Simulation summary

1. P replacing Ni at the Σ3 (111)[1-10] symmetrical tilt grain boundary in C1 NiSi2, solute coverage of one atom per 0.88 nm²: RPBE (remark: not checked against measurements; the solute relaxes over 1 Å off that site) ΔE_seg for the lowest-energy segregation site, bulk NiSi2 substitutional reference (negative = attractive) -1.60 eV
2. cubic Y2O3, N_O-Hf_Y pair, charge -1, spin 1/2, on the Y site with 6 O at a mean 2.28 Å, about C1 symmetry, nucleus: Y with 6 O at 2.28 to 2.36 Å, with the most spin: HSE06 (remark: hardly checked against measurements for such a metal; the orbital term is left out, and may be large; the isotropic part lacks core polarization) yttrium-89 principal hyperfine coupling closest to zero -43.8 MHz, yttrium-89 principal hyperfine coupling of intermediate magnitude -44.1 MHz, yttrium-89 principal hyperfine coupling of greatest magnitude -50.2 MHz
3. indium gallium oxide (amorphous, 1 In per 1 Ga), O atom (bonded to 2 In and 1 Ga; 3.92 Å from the defect) at an O vacancy holding two H (charge +2; as one H on metal and a hydroxyl; the missing O was bonded to 3 Ga; nearest metals Ga at 1.9 Å, Ga at 2.0 Å, Ga at 2.4 Å, In at 3.3 Å and Ga at 3.3 Å): LAK on r2SCAN geometries (remark: such values missed their lab check; a learned potential made the glass) electric quadrupole coupling constant C_Q of the O-17 nucleus 4.83 MHz
4. HfF4(100), reaction Hf* + 4 F* + 4 CH3COOH(g) → Hf vacancy + Hf(CH3COO)4(g) + 4 HF(g) at a top Hf atom (originally bonded to 6 F), 1.52 nm² cell: ωB97M-V//r2SCAN+rVV10 (remark: r2SCAN+rVV10 missed its lab check on which materials etch) overall reaction energy per removed atom 3.82 eV
5. short-circuited CoSi2(001)/Hf0.5Zr0.5O2(001)/CoSi2(001) capacitor with a ferroelectric Pca2_1 film and Si-terminated electrodes, 8 cation planes thick, ordered alloy, fluorite-type CoSi2 strained to fit the film, abrupt single-domain model, polarization counted from cubic fluorite, with 1/2 O added and 1/2 H added for each outermost cation at its top interface, polarized toward the top interface: RPBE on r2SCAN+rVV10 geometries (remark: not checked against measurements; the electrode is strained by up to 5.1%; an electrode reconstructed; electrons in the film probably pin an interface's barrier) electron barrier shift ΔΦe at the upper interface (nonstoichiometric minus stoichiometric) -1.03 eV
6. HfZrO4 [Pc], Y_Hf-Mg_Hf pair, polar orthorhombic phase, Hf and Zr in alternate (001) planes, charge 0, spin 1/2, about C1 symmetry, nucleus: O with 2 Hf at 2.09 to 2.13 Å, 1 O at 2.17 Å and 1 Zr at 2.21 Å, 2.17 Å from the atom with the most spin: PBEsol on HSE06 geometries (remark: a lower, rearranged state exists) isotropic hyperfine interaction with the oxygen-17 nucleus -40.3 MHz, anisotropic part b of the ¹⁷O hyperfine interaction (A∥ = a_iso + 2b) -57.2 MHz, eQV_zz/h at the ¹⁷O nucleus -4.94 MHz, N↑ − N↓ in the atom's Voronoi cell 0.365 electrons
7. CH2CHNH2* dissociation to CHCHNH2* + H* on the CoSi2(110) surface exposing both Co and Si: r2SCAN+rVV10//rev-vdW-DF2 (remark: not checked against measurements) reaction energy for separately adsorbed reactants and products -0.12 eV
8. gas-phase reaction RhF6 + HCOOH → Rh(HCOO)F5 + HF: ωB97M-V//ωB97X-D3(BJ) (remark: this method missed its lab check on activation energies) quartet-path TS enthalpy at 298 K, elementary step 3 of 3, from separated reactants -18.2 kJ mol⁻¹
9. the aqueous cleavage of the Si-F bond of Si(SiH3)3-F (a cluster model of silicon after a halogen's etch) by acid hydrolysis with H3O⁺, 4 further explicit waters, etchant at 1 mol/L, associative path: ωB97M-V/SMD//B3LYP-D4 (remark: this method missed its lab check; probably too high, as the hydronium must stay beside the bond) ΔG of the reactant complex vs. separated reactants (25 °C) 27.0 kJ mol⁻¹, Gibbs free energy of the intermediate (adduct) relative to the separated reactants at 25 °C 64.1 kJ mol⁻¹, ΔG of the product complex vs. separated reactants (25 °C) 48.2 kJ mol⁻¹
10. a-InGaZnO (In:Ga:Zn = 1:3:6), O atom (neighbours Zn at 1.94 Å (which has 4 O), Zn at 1.96 Å (4 O), Zn at 1.97 Å (4 O), In at 2.36 Å (6 O)), pristine, quenched model 8, 1 eV broadening, energies calibrated against the measured ZnO peak: LAK with a full core hole on r2SCAN geometries (remark: not checked against measurements; a learned potential made the glass) peak absorption cross section at the oxygen K edge (1st peak out of 4) 1.05 Mb, σ_peak (O K-edge, 2nd of 4 peaks) 1.03 Mb, peak absorption cross section σ_peak at the oxygen K edge (3rd peak out of 4) 0.62 Mb, O K-edge XAS peak cross-section (peak 4 of 4) 0.54 Mb
11. Ge(110) whose top-layer Ge atoms each carry one H, etch step (*Ge)GeF3 + F(g) → *Ge• + GeF4(g) (F• breaking the last Ge-Ge back bond; once the site has reacted with 2 HF), in-plane supercell area: 1.36 nm2: RPBE//r2SCAN+rVV10 (remark: r2SCAN+rVV10 missed its lab check on barriers; no saddle was found; semilocal DFT tends to lower or remove radicals' barriers) overall barrier including desorption (largest rise from any state to a later one) 0.00 eV
12. Ge interstitial in hydrogenated amorphous silicon (a-Si:H, 10 at.% H), q = 0, mean over supercells: r²SCAN (remark: a learned potential made the glass) total magnetic moment in the initial state of migration 0.0 Bohr magnetons, d_min(Ge–X), X = any atom, migration initial state 2.07 Å, initial-state strain energy of the glass matrix for migration 3.01 eV
13. Al on Si's site with added H near the interface of nitrided SiO2 on the polar faces of 4H-SiC, nitrided SiO2/4H-SiC interface 1 (Si face, (0001)), 5.8 Å into the 4H-SiC: HSE06 (remark: one site in one model; not checked against measurements) energy of the passivation reaction with atoms taken from or returned to H2 molecules, for a Fermi level in the middle of the 4H-SiC band gap (negative when exothermic) 1.02 eV
14. loss of H from Ir(acac)(CO)2* to give Ir(CH3C(O)CC(CH3)O)(CO)2* and H* on Ir(211) precovered by NH at 7.7 per nm², 1.82 nm² cell, acac: acetylacetonate: harmonic transition-state theory on optB88-vdW//rev-vdW-DF2 (remark: the same calculation in rev-vdW-DF2 missed its lab check on clean surfaces' barriers; the barrier may be far too high, as the path may not begin at the reactant's lowest pose; may be too fast, as any rise to the separated fragments isn't counted) log10 of the unblocked reaction probability per gas-surface encounter at 300 °C (no blocking by the layer) 0.0
15. monoclinic HfO2(001) after amination, with bridge-bonded NH2 at 3.8 nm⁻² and bridge-bonded OH at 3.8 nm⁻², surface Hf atom (bonded to 6 O, and to F of the adsorbate; 1.6 Å below the adsorbate-free surface's top heavy atom) beside reacted HF (split into F (on Hf) and H (on N)), surface coverage 0.95 nm⁻²: HSE06 ΔSCF on r2SCAN+rVV10 geometries (remark: its lab check passed, but had no case like this; the surface is metastable, as it has a lower form; other products may be lower; less sure for a transition metal in a compound) Hf 4f7/2 BE shift from the substrate signal 0.26 eV
16. wurtzite Al0.67Sc0.33N(0001) film sandwiched between two Pt(111) electrodes under short-circuit boundary conditions, 8 cation planes thick, ordered alloy with zigzag chains of the rarer cation, fcc Pt strained to fit the film, abrupt single-domain model, with Mo in place of the metal of the electrode's first plane at its top interface: PBEsol on r2SCAN+rVV10 geometries (remark: not checked against measurements; an electrode reconstructed) ferroelectric modulation of the two-interface mean electron barrier (P↑ minus P↓) 0.09 eV, energy difference between polarization states (up minus down) 2.40 J m⁻²
17. silanol-terminated SiO2 (α-cristobalite, (101) face) with 4.9 single ≡Si–OH sites per nm², W atom (in CH3Cl3W; bonded to C and 3 Cl, and to O of the surface) of the adsorbed product of the step O-WCl4* + AlMe3 → O-WMeCl3* + AlMe2Cl (earlier: WCl5 binds at O-H and loses Cl as HCl), surface coverage 0.61 nm⁻²: HSE06 ΔSCF on r2SCAN+rVV10 geometries (remark: not checked against measurements; the product may have lower forms; about the mean of a spin-split line; less sure for a transition metal in a compound) EB(W 4f7/2) − EB(W 4f7/2 of W bonded to 6 F in gas-phase WF6) -5.63 eV
18. reaction Ti(N(CH3)2)2Cl2* → Ti(CH3NCH2)(N(CH3)2)Cl2* + H* on Si-terminated C54-TiSi2(111) precovered with 8.8 Cl per nm², periodic surface cell of 1.36 square nanometres: r2SCAN+rVV10//rev-vdW-DF2 (remark: the same calculation in rev-vdW-DF2 missed its lab check on clean surfaces' barriers; the barrier may be too high, as the path starts above the reactants' lowest state; the surface itself rearranges; counts from the reactant's rearranged layer; the top may be too high, as its layer is in a higher form than the reactant's; the search may have missed a lower arrangement of the layer; may include a further rebuilding of the surface; it binds differently on the clean surface) difference in gas-referenced transition-state energy between the covered and clean surfaces (covered − clean) 1.67 eV
19. gaseous C2H3, name: vinyl radical: G0W0@ωB97X-D3(BJ)//ωB97X-D3(BJ) (remark: not checked against measurements) EB of occupied level 7 (numbered from the HOMO, degenerate levels grouped) 16.3 eV, EB of occupied level 8 (numbered from the HOMO, degenerate levels grouped) 18.9 eV, EB of occupied level 9 (numbered from the HOMO, degenerate levels grouped) 19.6 eV, EB of occupied level 10 (numbered from the HOMO, degenerate levels grouped) 24.4 eV, EB of occupied level 11 (numbered from the HOMO, degenerate levels grouped) 24.9 eV
20. zircon-type HfSiO4, F_O-Al_Si pair, +1 charge state, S = 1/2, symmetry close to C1: HSE06 total spin population on the Al atoms 0.00 electrons, total spin population on the F atoms 0.00 electrons, total spin population on the Hf atoms -0.02 electrons, total spin population on the O atoms 1.02 electrons, total spin population on the Si atoms 0.00 electrons
21. bare Pd(111) slab, C atom (in CH3In; bonded to 3 H and In) of reacted InMe3 (split into CH3In (on Pd) and 2 × CH3 (on Pd)), surface coverage 0.95 nm⁻²: r2SCAN on r2SCAN+rVV10 geometries (remark: other products may be lower; a charge-transfer final state, so the main line may lie higher) C Bader charge (core-hole state, incl. hole charge) -1.18 e, number of electrons gained by the adsorbate on core-hole formation from Bader analysis, which overestimates the charge transfer 0.85
22. (10-16)[1-210] symmetric tilt GB in hcp Ti: r2SCAN + Landauer transport (remark: this method missed its lab check) specific resistance for spin-up electrons 5.04 fΩ m², RA_↓ 3.95 fΩ m²
23. fluorinated wurtzite ZnO(10-10) (F coverage 11.9 nm⁻²), surface Zn atom (bonded to O and 2 F, and to 2 F of the adsorbate; 2.6 Å below the adsorbate-free surface's top heavy atom) beside intact adsorbed MoF6, surface coverage 0.75 nm⁻²: r2SCAN on r2SCAN+rVV10 geometries (remark: the surface is metastable, as it has a lower form; partly dissociated, with a bond stretched by over 18%; at best metastable, as a reacted form is lower; a bond of the surface opens) Zn Bader charge (ground state) 1.44 e, Zn Bader charge (core-hole state, incl. hole charge) 2.06 e
24. argutite (GeO2), Ca_Ge center, at the chemical-potential limit giving the lowest formation energy, Δμ(Ca) = -6.25 eV, Δμ(Ge) = -3.25 eV (elemental references): r2SCAN with HSE06 band edges (remark: not checked against measurements) ΔEf(q = -2) with the Fermi energy at the VBM 8.47 eV, defect formation energy E^f for a mid-gap Fermi level 4.72 eV
25. zircon (ZrSiO4), Mo_i diffusion, path: the lowest for long-range travel along one line, charge +2: PBEsol (remark: the supercell may bias an open shell's anisotropy; not checked against measurements) ΔP_min, lowest principal value of the transition-state elastic dipole tensor less the orientational average of the ground-state one (P > 0 for expansion) -4.2 eV, ΔP2 (ΔP1 ≤ ΔP2 ≤ ΔP3), principal values of the saddle-point elastic dipole minus the orientation-averaged ground-state dipole, positive = expansive 3.2 eV, largest principal value of the saddle-point elastic dipole tensor relative to the orientationally averaged ground-state dipole tensor (positive for lattice expansion) 8.1 eV
26. on-surface decomposition of Al(CH3CH(CH2)CH3)3F* to Al(CH3CH(CH2)CH3)2F* and CH3CH(CH2)CH3* on the Al-terminated D023 ZrAl3(110) slab: RPBE//rev-vdW-DF2 (remark: this method puts whole depositions too far uphill) reaction energy for separately adsorbed reactants and products -0.21 eV
27. surface-hydroxylated anatase TiO2(001) (4.7 OH_t/nm²), N atom (in C6H18N3Zr; bonded to 2 C and Zr, and to Ti of the surface; one of 2 alike) of the adsorbed product of the step O-H* + Zr(NMe2)4 → O-Zr(NMe2)3* + HNMe2, surface coverage 0.78 nm⁻²: r2SCAN ΔSCF on r2SCAN+rVV10 geometries (remark: not checked against measurements; the real surface's full reconstruction is left out; the product may have lower forms) N 1s binding energy shift with respect to N bound to 2 C and one Zr in gas-phase TDMAZr 0.60 eV, N 1s initial-state CLS (vs. N bonded to 2 C and Zr in gas-phase TDMAZr) 1.98 eV, ΔEFS, final-state part of the N 1s CLS referenced to N bound to 2 C and Zr in gaseous Zr(N(CH3)2)4 -1.38 eV
28. Si-H bond oxidation by HO2⁻ in water (Si cluster model Si(SiH3)3-H), no additional explicit water molecules, 1 M etchant, stepwise oxidation: PBE0-D3(BJ)/SMD//B3LYP-D4 (remark: this method missed its lab check; the change with temperature is unreliable; B3LYP-D4 and ωB97M-V disagree, so the saddle may be misplaced; with so few waters the barrier may be far off) decadic logarithm of the Eyring–Polanyi rate per bond in s⁻¹ at 80 °C with etchant at 1 mol dm⁻³ 5.0
29. Sc at the Σ3 (111)[1-10] symmetric tilt grain boundary (coherent twin) in fcc Cu, substituting for Cu, 3.01 solute atoms per nm²: r²SCAN (remark: the solute's site lies off the boundary plane) shortest scandium-copper distance 2.53 Å, Bader charge on the scandium solute 1.49 e, change in grain boundary normal expansion with respect to the clean boundary 0.16 Å
30. gaseous RuCp2, name: bis(cyclopentadienyl)ruthenium: binary-encounter-Bethe (BEB) theory on Hartree-Fock orbitals with an ωB97M-V threshold (remark: not checked against measurements) total EI cross section (8 eV) 0.234 Å², total EI cross section (10 eV) 1.42 Å², total EI cross section (12 eV) 3.32 Å²
31. gaseous Mg(NMe2)2, name: bis(dimethylamido)magnesium: binary-encounter-Bethe (BEB) theory on G0W0 levels//ωB97X-D3(BJ) (remark: not checked against measurements) electron energy at the peak of the ionisation cross section 70 eV
32. F-43m SiGe host with zinc incorporated at 3.12% of the germanium lattice positions (7.3×10²⁰ cm⁻³), chemically ordered alloy, periodic neutral impurities, r2SCAN lattice of the undoped host, spin-orbit coupling neglected: HSE06 on r2SCAN geometries (remark: not checked against measurements; the band is ill-defined at some k-points) v_doped/v_undoped (band velocity at the Fermi surface, supercell folding corrected) 0.98, spectral weight of the unfolded band at the Fermi surface 70 %, Zn contribution to the band at the Fermi level 8.8 %, projection of the pristine host band onto the atom the dopant replaces, at the Fermi surface 1.9 %